Simulation summary

Within r2SCAN, FrCs8 (space group #139) is found to have a plasma frequency of 2.76 eV, a rms Fermi velocity of 5.53 ×10⁵ m/s, a resistivity times mean free path of 36.8 ×10⁻¹⁶ Ω m², a lowest plasma frequency of 2.63 eV, a highest plasma frequency of 2.82 eV and a resistivity times mean free path along best axis of 35.8 ×10⁻¹⁶ Ω m².
Within r2SCAN+rVV10, TlF4 (space group C2/m) is found to have an electron effective mass of 0.74 electron masses.
Within r2SCAN+U, BaLuFe4O7 (space group #4) is found to have a formation energy of -2.23 eV per atom.
C15 LaOs2 was studied in r2SCAN, where its formation energy equals -0.03 eV per atom.